First-principles data

formula & space group & functional & formation energy [eV per atom] \\
\hline
scheelite-type NaErW$_2$O$_8$ & I$\bar{4}$, #82 & r2SCAN & -2.75 \\
Mn$_6$Co$_5$Ru & Immm, #71 & r2SCAN & -0.10 \\